the reaction Ru(cymene)(chd)* → Ru(cyclo[C(CH(CH3)2)CHCHC(CH2)CHCH])(chd)* + H* on Ru(0001) precovered with 5.0 O per nm², 1.59 nm² cell, chd: 1,3-cyclohexadiene, cymene: p-cymene by RPBE//rev-vdW-DF2 (remark: any barrier to entering the layer is left out) -> energy of the transition state relative to the gas-phase reactant 1.88 eV
Zn migration along the Σ9 (221)[1-10] symmetrical tilt grain boundary in fcc Rh by RPBE (remark: the same calculation in r2SCAN missed its lab check) -> energy of the substitutional Zn above the most stable state of Zn there 0.00 eV, energy of the pair of substitutional Zn and a vacancy on Rh sites above the most stable state of Zn there 0.91 eV, energy of the Zn interstitial or interstitialcy above the most stable state of Zn there 1.13 eV
α-Al2O3 (R-3c), Hg on Al's site, net spin 1 μB at charge -2 and 0 μB at charge -3 by DFT-HSE06 (remark: such energies were too low in their lab check) -> vertical photoionization energy (electron release from charge -3) 2.13 eV, vertical emission energy if radiative (hole capture at charge -3) 5.98 eV
monoclinic HfO2 (No. 14), Ti_Hf–H_i, spin-polarized, total moment 0 μB at charge state -1 and 1 μB at charge state -2, not the lowest-energy structure but a metastable one at charge state -1 by DD-r²SCAN + one-dimensional multiphonon theory with HSE06 coupling (remark: one charge is never the lowest (negative U); the pair isn't bound at some charges; depends on where the coupling is taken; such values missed their lab check badly, and real capture can be far faster) -> direct multiphonon capture cross-section at 300 K (electron capture at charge -1) 2.5e-20 cm²
diamond cubic Si, N_Si–S_Si, spin-polarized, total moment 0 μB at charge state +1 and 1 μB at charge state 0 by DD-r²SCAN (remark: depends on the cell's size; such barriers missed their lab check, and real ones can be far lower) -> Marcus capture barrier (electron capture at charge +1) 0.19 eV
aqueous cleavage of the Ge-N bond of Ge(OH)3-NHGeH3 (a cluster model of germanium oxynitride) by H2O2 (keeping its O-O bond), 3 added explicit waters, c(etchant) = 1 mol/L, associative path instead of the lowest path located by PBE0-D3(BJ)/SMD//B3LYP-D4 (remark: this method missed its lab check) -> Gibbs energy barrier at 25 °C (largest rise from the reactants or any minimum reached first) 57.0 kJ/mol
monoclinic ZrO2 (P21/c) alloyed with Ca and Nb at 3.12% and 6.25% of the metal sites, respectively, fully relaxed, single Zr29Nb2CaO64 SQS by DFT-r2SCAN (remark: not checked against measurements) -> energy relative to the polar Pca21 phase -46.6 meV per formula unit
elementary step SiH2Cl2* → SiH2Cl* + Cl* on the Co/Si-terminated CoSi(100) surface precovered by 2.6 acac nm⁻², 1.56 nm² cell, acac: acetylacetonate by harmonic transition-state theory on r²SCAN+rVV10//rev-vdW-DF2 (remark: the same calculation in rev-vdW-DF2 missed its lab check on clean surfaces' barriers; it may split as it lands; the barrier may be too low, as DFT didn't follow the whole path; the slab's lower magnetic state isn't used) -> log10 of the forward rate constant in s⁻¹ (200 °C) 3.6, log10 of the forward rate constant in s⁻¹ (300 °C) 5.0, log10 of the forward rate constant in s⁻¹ (400 °C) 6.0
InGaZnO4 quenched into the amorphous state at 3 K ps⁻¹, metal atom (of those within 4 Å) whose 1s level changes most at an O vacancy (charge +2) by DFT-r2SCAN (remark: such values missed their lab check, which had only other elements; a learned potential made the glass; some sites include a lasting rearrangement of the glass) -> size of the quadrupole coupling C_Q of ¹¹⁵In (mean over 15 sites where that is In) 267 MHz, size of the quadrupole coupling C_Q of ¹¹⁵In (lowest of 15 sites where that is In) 94 MHz, size of the quadrupole coupling C_Q of ¹¹⁵In (highest of 15 sites where that is In) 473 MHz, scatter (1σ) of the size of the quadrupole coupling C_Q of ¹¹⁵In (over 15 sites where that is In) 113 MHz, size of the quadrupole coupling C_Q of ¹¹⁵In (mean over the 5 sites where it's bonded to 4 O) 283 MHz, size of the quadrupole coupling C_Q of ¹¹⁵In (mean over the 7 sites where it's bonded to 5 O) 272 MHz
wurtzite AlN (P63mc), O on N's site next to Ti on Al's site, charge +1, spin 1/2, about Cs symmetry, nucleus: Al with 4 N at 1.87 to 1.90 Å, 3.16 Å from the atom with the most spin, mean of 2 alike by DFT-HSE06 (remark: the isotropic part lacks core polarization) -> isotropic ²⁷Al hyperfine coupling a 11.5 MHz, axial ²⁷Al hyperfine coupling b (A∥ = a + 2b) 1.02 MHz
breaking of the Mo-O bond in a cluster model of MoO3, MoO2(OH)-OMoO2OH, on reaction with HF2⁻ in the aqueous phase, 3 extra explicit H2O, [etchant] = 1 M, incoming ligand coordinates to the metal first by ωB97M-V/C-PCM//B3LYP-D4 (remark: this method missed its lab check; includes the metal's uptake of water; the metal may hold too few waters; forms with a further bridge, which can be much lower, were left out) -> Gibbs energy of the product complex relative to the separated reactants (25 °C) -66.8 kJ/mol
alpha-quartz SiO2, Hf_Si–Cu_i, q = +1 by DFT-r2SCAN -> Bader charge of O (mean over 2 atoms 1.5 Å from the defect's centre) -1.44 e, Bader charge of O (mean over 2 atoms 2.9 Å from the defect's centre) -1.43 e, Bader charge of Si (mean over 2 atoms 2.9 Å from the defect's centre) 3.25 e, Bader charge of O (mean over 2 atoms 3.3 Å from the defect's centre) -1.61 e, Bader charge of O (one atom 3.6 Å from the defect's centre) -1.63 e, Bader charge of O (one atom 3.7 Å from the defect's centre) -1.63 e
Mg1 Se4 Zn3 (No. 215), I_Se, ordered phase of the alloy by r²SCAN with HSE06 band edges (remark: this method missed its lab check) -> highest stable charge 1 e, lowest stable charge 0.00 e
cubic GaSb, Sb_Ga, spin-polarized, total moment 0 μB at charge state +2 and 1 μB at charge state +1 by DFT-r2SCAN (remark: such values missed their lab check) -> relaxation energy (charge +2, from the geometry of charge +1) 0.08 eV, Huang Rhys factor (charge +2, from the geometry of charge +1) 5.9, effective phonon energy (charge +2, along the +2/+1 configuration coordinate) 13 meV, relaxation energy (charge +1, from the geometry of charge +2) 0.07 eV, Huang Rhys factor (charge +1, from the geometry of charge +2) 5.8, effective phonon energy (charge +1, along the +2/+1 configuration coordinate) 12 meV
three-step thermal Ir ALD (Ir(C2H4)2(acac) → O3 → H2) on Ir(211), doses: 10 Pa for 2 s then 100 Pa for 10 s then 100 Pa for 10 s, with 5 s purges, acac: acetylacetonate by a mean-field microkinetic model on r²SCAN+rVV10//rev-vdW-DF2 (worse than guessing on published processes) (remark: this model missed its lab check; every site acts as a step edge in the model; the model has no sink for the precursor's carbon, so any that stays limits growth) -> lowest temperature of the ALD window (scanned from 50 to 400 °C) 150 °C
magnesium-doped HfO2, antipolar orthorhombic phase (Pbca), 6.25% of cation sites doped, 3.12% of oxygen sites vacant as compensation, on a (001) polar-phase template at -2% epitaxial strain, in its own energetically favored orientation, one Hf30Mg2O62 quasirandom configuration by DFT-PBEsol (remark: not checked against measurements) -> energy relative to the polar Pca21 film -40.7 meV per formula unit